DFT results

1. α-cristobalite SiO$_2$(101) surface with 4.9 single silanol groups per nm², band of the S-H stretch of SH bonded to Hf (one mode per cell) at the reacting site after the step O-HfI3* + H2S → O-HfI2(SH)* + HI (earlier: HfI4 binds at O-H and loses I as HI), 1.6 nm² cell: rev-vdW-DF2 (remark: such values missed their lab check in r2SCAN+rVV10; the product may have lower forms) harmonic wavenumber 2549 1/cm
2. hydroxylated monoclinic HfO2(001), with 7.6 bridging OH per nm², band of the O-H stretch of OH bonded to two Hf (one mode per cell) at the reacting site before the step O-H* + (O)2HfCl2* → (O)3HfCl* + HCl (earlier: HfCl4 binds at O-H and loses Cl as HCl, then the grafted group loses Cl as HCl to another O-H; one surface proton had also moved), 1.1 nm² cell: rev-vdW-DF2 (remark: such values missed their lab check in r2SCAN+rVV10) harmonic wavenumber 3687 1/cm
3. uncovered (110) face of molybdenum, band of the bend of CH bonded to two C and two Mo (the 3rd highest in wavenumber of 3 such; one mode per cell) at the reacting site after the step aniline → NHPh* + H* (aniline dissociates at a bond to H), 1.1 nm² cell: r2SCAN+rVV10 (remark: such values missed their lab check in r2SCAN+rVV10; the product may have lower forms) harmonic wavenumber 835 1/cm
4. Si(100)-(2×1), with one NH2 and one H on each dimer, and every NH2 on the same side of the row, band of the C-H stretch of CH2 bonded to C and N (the higher in wavenumber of 2 such; 3 modes per cell) at the reacting site after the step N-H* + Hf(NEtMe)4 → N-Hf(NEtMe)3* + HNEtMe, 1.2 nm² cell: rev-vdW-DF2 (remark: the product may have lower forms) ω$_{harm}$ (intensity-weighted mean) 2921 1/cm